Within r2SCAN on r2SCAN+rVV10 geometries, reacted C2H4 (inserted into a surface Si-Si bond) on dimerized Si(100) (2×1) with a monolayer of Cl, one on each dimer atom (surface coverage 0.85 nm⁻²) (remark: other products may be lower) is found to have a ΔVL on adsorption with respect to the adsorbate-free substrate of -0.33 eV. Intact adsorbed Hf(NEtMe)4 on hydroxylated α-cristobalite SiO2(101) (single silanols, 4.9 OH/nm²) (surface coverage 0.61 nm⁻²) was studied in r2SCAN on r2SCAN+rVV10 geometries (remark: at best metastable, as a reacted form is lower), where its ΔVL on adsorption with respect to the adsorbate-free substrate equals -0.52 eV. Within r2SCAN on r2SCAN+rVV10 geometries, reacted CH4 (split into CH3 (on Si) and H (on N)) on bare β-Si3N4(0001) (coverage 0.67 per nm²) (remark: the surface is metastable, as it has a lower form; other products may be lower) is found to have a ΔVL on adsorption with respect to the adsorbate-free substrate of -0.23 eV. Within r2SCAN on r2SCAN+rVV10 geometries, intact adsorbed SiH3(NiPr2) on bare α-Al2O3(0001) (coverage 0.73 per nm²) (remark: at best metastable, as a reacted form is lower) is found to have a ΔVL on adsorption with respect to the adsorbate-free substrate of -0.57 eV. Intact adsorbed Hf(OMe)4 on amorphous HfO2 surface at a coverage of 6.7 OH per nm² (surface coverage 0.84 nm⁻²) was studied in r2SCAN on r2SCAN+rVV10 geometries (remark: one small patch, and a learned potential made the glass), where its ΔVL on adsorption with respect to the adsorbate-free substrate equals -0.18 eV. Within r2SCAN on r2SCAN+rVV10 geometries, reacted ZnMe2 (split into CH3Zn (on O) and CH3 (on In)) on clean amorphous InGaZnO4 surface (surface coverage 0.86 nm⁻²) (remark: one small patch, and a learned potential made the glass; other products may be lower) is found to have a ΔVL on adsorption with respect to the adsorbate-free substrate of -0.43 eV.